Within r²SCAN+rVV10, Cs$_2$CrRhS$_4$ in C2/c is found to have an average Bader volume of Cs of 36.0 Å^3, an average Bader volume of Cr of 10.0 Å^3, an average Bader volume of Rh of 19.0 Å^3 and an average Bader volume of S of 29.9 Å^3.
Within r²SCAN+rVV10 shifted to the HSE06 gap, C14H10Cl2Cu2N4 in P21/c is found to have a calculated energy difference ΔE (absorption onset minus band gap) of 0.04 eV, a direct absorption onset at α = 10 μm⁻¹ of 1.80 eV, an absorption coefficient at 589 nm from direct transitions of 27 per μm and an ideal solar conversion efficiency of a 0.5 micron thick PV cell without phonon-assisted absorption of 27.4 %.